{"formula": "layered hexagonal (held flat) Al0.75Sc0.25N with Be on 8.33% of the cation sites and O on 8.33% of the anion sites", "case": "stress-free, one quasi-random Al32Sc12Be4N44O4 cell", "xc": "PBEsol", "remark": "not checked against measurements", "cell length a [angstrom]": 3.358, "lattice constant c [angstrom]": 4.288}
{"formula": "a single Mn adatom on a free monolayer of MoS2, with one top S in 16 missing", "case": "unreacted with the surface", "xc": "r2SCAN+rVV10", "remark": "this method missed its lab check", "single-atom adsorption strength relative to the gas-phase atom (higher = more strongly bound) [eV]": 3.46}
{"formula": "H⁺ release from aqueous [Hg(C3H3O4)(H2O)4]⁺ with elimination of H2O to form dissolved [Hg(C3H3O4)(OH)(H2O)2]", "case": "ligand, in any protonation state: malonate", "xc": "DLPNO-CCSD(T)/CBS//B3LYP-D4 plus ωB97M-V/SMD solvation with no outer waters and a literature proton hydration energy", "remark": "the same calculation in ωB97M-V/SMD missed its lab check; the method's mean absolute error on like measurements is 4.4 log units", "acid dissociation exponent at 25 °C": -3.7}
{"formula": "diffusion of Mo within the plane of the Σ3 (111)/[1-10] symmetric tilt GB of FCC Rh", "xc": "RPBE", "remark": "the same calculation in r2SCAN missed its lab check", "Arrhenius activation energy for diffusion along [1-10], including any point-defect formation term [eV]": 3.24, "Arrhenius activation energy for diffusion along [11-2], including any point-defect formation term [eV]": 3.24, "minimum activation energy over directions, referenced to bulk diffusion [eV]": -0.44, "minimum Qgb plus segregation energy, relative to lattice diffusion [eV]": -0.50}
{"formula": "ZnO", "case": "vacancy–indium defect pair (VO–InZn), μ_tot(q = +2) = 1 μB, μ_tot(q = +1) = 0 μB", "xc": "HSE06 + one-dimensional multiphonon theory", "remark": "one charge is never the lowest (negative U); the pair isn't bound at some charges; other routes probably dominate; such values missed their lab check badly, and real capture can be far faster", "direct multiphonon electron capture cross-section at room temperature, charge state +2 [cm²]": 2.7e-16, "direct multiphonon electron capture cross-section at 150 K, charge state +2 [cm²]": 3e-17, "direct multiphonon electron capture cross-section at 450 K, charge state +2 [cm²]": 1.4e-15, "Cn (300 K, direct multiphonon capture, defect charge q = +2 before capture) [cm³/s]": 6.3e-09, "thermal activation energy of σn near 300 K, electron capture at q = +2 [eV]": 0.10}
{"formula": "gaseous GeCl2(NH2)2", "case": "name: diaminodichlorogermane", "xc": "binary-encounter-Bethe (BEB) theory on G0W0 levels//ωB97X-D3(BJ)", "remark": "not checked against measurements", "electron-impact ionization rate constant (Maxwellian EEDF, Te = 2 eV) [m³/s]": 2.9e-16, "electron-impact ionization rate constant (Maxwellian EEDF, Te = 3 eV) [m³/s]": 2.8e-15, "electron-impact ionization rate constant (Maxwellian EEDF, Te = 5 eV) [m³/s]": 2e-14, "electron-impact ionization rate constant (Maxwellian EEDF, Te = 10 eV) [m³/s]": 1.1e-13}
{"formula": "amorphous multicomponent oxide with In, Ga and Zn cations in a mole ratio of 1:4:1", "case": "O atom (neighbours Ga at 1.85 Å (which has 5 O), Ga at 1.85 Å (5 O), In at 2.07 Å (5 O); 3.45 Å from the defect) at interstitial H (charge -1; as H on metal; nearest metals In at 1.8 Å, Ga at 2.2 Å, Ga at 2.5 Å, Ga at 2.7 Å and In at 2.8 Å)", "xc": "LAK ΔSCF on r2SCAN geometries", "remark": "not checked against measurements; a learned potential made the glass; usually not the lowest form at this charge; includes a lasting rearrangement of the glass; without the cell's charged background, about 0.2 eV higher per unit of positive charge", "O 1s chemical shift in binding energy, referenced to the average of all O sites in the defect-free film [eV]": -0.15}
{"formula": "TiAl3", "sg": "No. 139", "case": "I at a vacancy trap on the Al sublattice, most favorable of the nonequivalent Al sites, I surrounded by 4 Ti and 8 Al atoms", "xc": "r²SCAN", "lowest of the three local vibrational mode energies of I (host atoms fixed) [meV]": 18, "I vibrational energy ħω (middle of three modes, frozen host lattice) [meV]": 18, "highest I vibrational frequency ħω in the rigid-lattice approximation [meV]": 18}